- freestanding (112)-oriented tetragonal ZrO2 (P42/nmc) thin film with a thickness of 8 cation layers, hkl in the 3.6 × 3.6 × 5.2 Å cell setting, O → 2 F substitution at a coverage of 1 per 37 Å² on each surface: r²SCAN+rVV10 (remark: not checked against measurements; it may have no barrier to the lower form; only metastable) mean bond length of F bound to 1 cation (at the surface) 1.94 Å, mean Bader charge of F bound to 1 cation (at the surface) -0.72 e, mean bond length of O bound to 3 cations (at the surface) 2.11 Å, mean Bader charge of O bound to 3 cations (at the surface) -1.30 e